First-principles data

transition-state theory on RPBE//r²SCAN+rVV10 predicts that the reaction O-Ni(EtCp)* + H2O → O-Ni(OH)* + EtCpH (co-reactant's ligand exchange; following O-H* + Ni(EtCp)2 → O-Ni(EtCp)* + EtCpH; the grafted Ni is bonded to one O and one OH of the surface) on hydroxylated (101) surface of α-cristobalite SiO2, 4.9 OH nm⁻², all single silanols (1.63 nm² slab cell) (remark: r2SCAN+rVV10 missed its lab check on barriers; a lower path may exist) has a log10 of the rate constant of crossing the barrier in s⁻¹ (from the adsorbed state, 300 °C) of 3.2 and a log10 of the rate constant of crossing the barrier in s⁻¹ (from the adsorbed state, 400 °C) of 4.6.
transition-state theory on rev-vdW-DF2//r²SCAN+rVV10 gives the etch step (*Si)2(*SiF)SnF + HF(g) → (*Si)2SnF2 + *SiHF (HF breaking the Sn-Si dimer bond; Sn in place of the reacting Si atom) on F-terminated Si(100)-(2×1) (one F per dimer atom) (periodic slab with a lateral area of 1.18 nm²) (remark: r2SCAN+rVV10 missed its lab check on barriers) a log10 of the rate constant of crossing the barrier in s⁻¹ (from the adsorbed state, 25 °C) of -8.3, a log10 of the rate constant of crossing the barrier in s⁻¹ (from the adsorbed state, 250 °C) of 0.9 and a log10 of the rate constant of crossing the barrier in s⁻¹ (from the adsorbed state, 600 °C) of 5.8.
transition-state theory on r²SCAN+rVV10 gives the reaction O-GaMe2* + H2O → O-GaMe(OH)* + CH4 (co-reactant's ligand exchange; following O-H* + GaMe3 → O-GaMe2* + CH4; the grafted Ga is bonded to one O and one OH of the surface) on hydroxylated α-Al2O3(0001), with 15.3 bridging OH per nm² (periodic cell with a 1.37 nm² cross section) (remark: this method missed its lab check on barriers) a log10 of the rate constant of crossing the barrier in s⁻¹ (from the adsorbed state, 300 °C) of 4.1 and a log10 of the rate constant of crossing the barrier in s⁻¹ (from the adsorbed state, 400 °C) of 5.5.
transition-state theory on rev-vdW-DF2//r²SCAN+rVV10 predicts that the reaction O-H* + InCl3 → O-InCl2* + HCl (first ligand exchange) on bixbyite In2O3(111) with a bridging hydroxyl coverage of 3.4 OH/nm² (1.78 nm² slab cell) (remark: r2SCAN+rVV10 missed its lab check on barriers; a barrierless path may exist; a higher saddle may lie on the way; the products lie above the transition state; the saddle may be that of another motion) has a log10 of the rate constant of crossing the barrier in s⁻¹ (from the adsorbed state, 100 °C) of -6.5, a log10 of the rate constant of crossing the barrier in s⁻¹ (from the adsorbed state, 200 °C) of -2.3, a log10 of the rate constant of crossing the barrier in s⁻¹ (from the adsorbed state, 300 °C) of 0.5 and a log10 of the rate constant of crossing the barrier in s⁻¹ (from the adsorbed state, 400 °C) of 2.4.
transition-state theory on rev-vdW-DF2//r²SCAN+rVV10 predicts that the etch step (*Ge)SiHF2 → *GeH + SiF2(g) (SiF2 leaving) on (111)-oriented germanium in which every top surface atom carries one H atom (periodic slab with a lateral area of 1.25 nm²) (remark: r2SCAN+rVV10 missed its lab check on barriers) has a log10 of the rate constant of crossing the barrier in s⁻¹ (25 °C) of -23.2, a log10 of the rate constant of crossing the barrier in s⁻¹ (250 °C) of -7.6 and a log10 of the rate constant of crossing the barrier in s⁻¹ (600 °C) of 0.7.
transition-state theory on HSE06-D3(BJ)//r²SCAN+rVV10 gives the etch step (*Si)SiH3 + *Ge-H → *Si-*Ge + SiH4(g) (SiH4 leaving, with a neighbour's H; once the site has reacted with 2 H2) on hydrogen-passivated Si0.5Ge0.5(100)-2×1 surface with a single H bonded to every dimer atom (Si site with initial bond lengths Si–H 1.48, 1.49, 1.49 Å and Si–Si 2.35 Å, 2.35 Å bond cleaved, 1.22 nm² cell) (remark: r2SCAN+rVV10 missed its lab check on barriers; a lower path may exist; one random arrangement of the alloy) a log10 of the rate constant of crossing the barrier in s⁻¹ (25 °C) of -20.6, a log10 of the rate constant of crossing the barrier in s⁻¹ (250 °C) of -5.5 and a log10 of the rate constant of crossing the barrier in s⁻¹ (600 °C) of 2.5.
transition-state theory on RPBE//r²SCAN+rVV10 predicts that the reaction O-H* + WCl5 → O-WCl4* + HCl (first ligand exchange) on hydroxylated monoclinic HfO2(-111) with 2.3×10¹⁴ cm⁻² terminal and 2.3×10¹⁴ cm⁻² bridging OH groups (1.31 nm² slab cell) (remark: r2SCAN+rVV10 missed its lab check on barriers; a higher saddle may lie on the way; other bonds change too) has a log10 of the rate constant of crossing the barrier in s⁻¹ (from the adsorbed state, 100 °C) of -6.1, a log10 of the rate constant of crossing the barrier in s⁻¹ (from the adsorbed state, 200 °C) of -2.0, a log10 of the rate constant of crossing the barrier in s⁻¹ (from the adsorbed state, 300 °C) of 0.7 and a log10 of the rate constant of crossing the barrier in s⁻¹ (from the adsorbed state, 400 °C) of 2.6.
transition-state theory on ωB97M-V//r²SCAN+rVV10 predicts that the reaction Al(CH3)2* → AlCH3* + CH3* (decomposition of an adsorbed fragment; the group's CH3 moves to a surface Ga atom that is bonded to its site, and its Al atom bonds to a surface Ga atom that is bonded to its site) at two bonded surface atoms (Ga-CH3 and Sb-Al(CH3)2) on otherwise clean GaSb(110) (1.58 nm² cell) (remark: r2SCAN+rVV10 missed its lab check on barriers; the surface rearranged as it relaxed) has a log10 of the rate constant of crossing the barrier in s⁻¹ (from the start of the path, 400 °C) of 7.6, a log10 of the rate constant of crossing the barrier in s⁻¹ (from the start of the path, 550 °C) of 8.4 and a log10 of the rate constant of crossing the barrier in s⁻¹ (from the start of the path, 700 °C) of 9.0.
transition-state theory on RPBE//r²SCAN+rVV10 predicts that the reaction H2O → OH* + H* (dissociative adsorption) on bare GaAs(110) surface (1.35 nm² slab cell) (remark: r2SCAN+rVV10 missed its lab check on barriers) has a log10 of the rate constant of crossing the barrier in s⁻¹ (from the adsorbed state, 300 °C) of 1.9 and a log10 of the rate constant of crossing the barrier in s⁻¹ (from the adsorbed state, 400 °C) of 3.6.
transition-state theory on rev-vdW-DF2//r²SCAN+rVV10 predicts that the etch step *ReO2 + *O → ReO3(g) (the Re is an adatom, and takes O from the terrace) on Re(0001) with 3.8 O per nm² on its terrace (1.05 nm² cell) (remark: not checked against measurements; a higher saddle may lie on the way; the products lie above the transition state) has a log10 of the rate constant of crossing the barrier in s⁻¹ (25 °C) of -3.7, a log10 of the rate constant of crossing the barrier in s⁻¹ (250 °C) of 3.6 and a log10 of the rate constant of crossing the barrier in s⁻¹ (600 °C) of 7.4.
transition-state theory on r²SCAN+rVV10 predicts that the etch step (*NH)2(*O)Si(OH) + HCl(g) → (*NH)2SiCl(OH) + *OH (HCl breaking the Si-O back bond) on amorphous Si2N2O with 1.7 NH2, 3.4 OH and 3.4 NH per nm² (at the Si that starts bonded to O at 1.62, O at 1.66, N at 1.70 and N at 1.73 Å, whose 1.66 Å bond breaks, 1.18 nm² cell) (remark: this method missed its lab check on barriers; a higher saddle may lie on the way; a proton is already shared or passed in the adsorbed state; its edge-sharing tetrahedra may be unusually reactive; one patch of a glass that a learned potential made; one site of one small amorphous model; the saddle covers only a later part of the step; the surface is metastable, as it has a lower form) has a log10 of the rate constant of crossing the barrier in s⁻¹ (from the adsorbed state, 25 °C) of -17.7, a log10 of the rate constant of crossing the barrier in s⁻¹ (from the adsorbed state, 250 °C) of -4.5 and a log10 of the rate constant of crossing the barrier in s⁻¹ (from the adsorbed state, 600 °C) of 2.6.
transition-state theory on rev-vdW-DF2//r²SCAN+rVV10 predicts that the etch step *RuOCl2 + *Cl → RuOCl3(g) (the Ru is an adatom, and takes Cl from the terrace) on Ru(10-10) with a terrace Cl coverage of 1.1 nm⁻² (lateral cell area of 0.92 nm²) (remark: not checked against measurements; its electronic state is in doubt; r2SCAN+rVV10's magnetism here may be an artefact; the products lie above the transition state) has a log10 of the rate constant of crossing the barrier in s⁻¹ (25 °C) of 3.7, a log10 of the rate constant of crossing the barrier in s⁻¹ (250 °C) of 7.6 and a log10 of the rate constant of crossing the barrier in s⁻¹ (600 °C) of 9.7.